Computed values

[DFT-PBEsol] Sc2AgGa [Fm-3m]: near-Fermi-level density of states (DOS, window half-width ≈ 0.4 eV) = 0.829 states/eV per atom